## Nb-V-Mo compound Nb4V2Mo3 [P-3m1], (10-10) face, 7.8 Å film
DFT-PBEsol results
electron work function: 3.9 eV

## Au-Pd-Sn compound Au2Pd3Sn2 [C2/m], (001) face, 19.6 Å film
r²SCAN+SOC results
electron work function: 4.6 eV

## molybdenum ruthenium silicide MoRu3Si2 [P4/mmm], (110) face, 8.1 Å film
DFT-HSE06 results
electron work function: 4.8 eV

## InGa2Sb3 [C2221], (010) surface, 9.4 Å film
DFT-HSE06 results
remark: doubtful: the cells may differ in a second way, such as a distortion that only some of them made, so their differences needn't come from the stated change
electron work function: 4.2 eV

## ScGeSe3 [Cmc21], sheet, 1 layer
DFT-r2SCAN results
remark: doubtful
electron work function: 5.7 eV

## scandium iron carbide ScFeC2 [P4/nmm], (100) face, 9.9 Å film
DFT-r2SCAN results
electron work function: 3.6 eV

## La-Pd-Zn compound La2Pd3Zn6 [P-62m], (10-10) face, 13.2 Å film
DFT-HSE06 results
electron work function: 3.5 eV

## MgScNi [P4/mmm], (110) surface, 4.5 Å film
HSEsol results
electron work function: 3.6 eV

## yttrium nickel nitride Y2NiN2 [I4/mmm], (110) face, 9.7 Å film
DFT-r2SCAN results
electron work function: 2.8 eV

## manganese diantimonide [Pa-3], (001) face, 12.9 Å film
BEEF-vdW results
electron work function: 4.4 eV

## Rh-Cu compound RhCu8 [I4/mmm], (110) face, 10.7 Å film
DFT-r2SCAN results
electron work function: 4.6 eV

## aluminum selenide Al5Se8, (001) slab, about 10 Å thick, with Te for the outermost Se
DFT-r2SCAN results
electron work function: 5.6 eV

## titanium cobalt arsenide TiCoAs [Pnma], (010) face, 3.7 Å film
DFT-HSE06 results
electron work function: 4.4 eV

## Ta-Pt compound TaPt8 [I4/mmm], (001) face, 7.8 Å film
r²SCAN+SOC results
electron work function: 5.3 eV

## Y2SiSe [I4_1/amd], (110) face, 8.1 Å film
HISS results
electron work function: 3.8 eV

## zirconium platinum germanide Zr2PtGe [P2_1/m], (010) face, 7.8 Å film
r²SCAN+SOC results
electron work function: 3.8 eV

## Sc2Mo2C3 [C2/m], (001) surface, 15.5 Å film
TASK results
electron work function: 3.5 eV

## HfTaNb2C4 [R3m], (11-20) surface, 4.8 Å film
DFT-PBEsol results
electron work function: 3.9 eV

## Cs2BiF6 [P-3m1], (10-10) surface, 22.4 Å film
vdW-DF3-opt1 results
electron work function: 5.3 eV

## Zr4AuIn3 [P4/mmm], (110) surface, 8.8 Å film
DFT-r2SCAN results
electron work function: 3.9 eV

## zirconium tantalum tungsten carbide ZrTaW2C4 [P2_1/m], (010) face, 4.7 Å film
r²SCAN+D3(BJ)+SOC results
electron work function: 4.1 eV

## Sc3AgIn2 [P4/mmm], (110) surface, 9.5 Å film
r²SCAN+SOC results
electron work function: 3.9 eV

## Co-Au-Zn compound CoAu2Zn5 [I4/mmm], (100) face, 3.9 Å film
DFT-r2SCAN results
electron work function: 4.5 eV

## Sc-Ni-Cu compound Sc4NiCu3 [P4/mmm], (110) face, 4.5 Å film
DFT-HSE06 results
electron work function: 3.3 eV